Simulation summary

Crystal	Case	Theory	Remark	Initial-state O 1s binding-energy shift (relative to its element's mean in the defect-free film) [eV]	Initial-state O 1s binding-energy shift (relative to the same atom without the defect) [eV]
glassy InGaZnO4	O atom (bonded to 2 Ga and 1 Zn; 1.90 Å from the defect) at interstitial H (charge -1; as a hydroxyl; nearest metals Ga at 2.3 Å, Ga at 2.4 Å, Ga at 2.7 Å, Zn at 2.7 Å and Zn at 2.7 Å)	DFT (r2SCAN)	not checked against measurements; a learned potential made the glass; the structure isn't a minimum in HSE06; it may ionize in a larger cell; metals trap two of the electrons, and in HSE06 such forms are almost never as stable as charge +1; includes a lasting rearrangement of the glass; without the cell's charged background, about 0.2 eV higher per unit of positive charge; with the core hole its sign may differ	0.25	0.23